Simulation summary

Within PET-OMat-S (machine-learned potential), Au substituting for Zn in CdZnS2 (space group R3m) (1 in 7) is found to have a substitutional energy of 2.20 eV.